Compound, Space group, Method, E_form [eV/atom], expt.
BiAsO4, I41/a, HSE06 hybrid DFT, -1.29, BiAsO4 (phase not stated): formation enthalpy = -795.21 kJ/mol (298.15 K)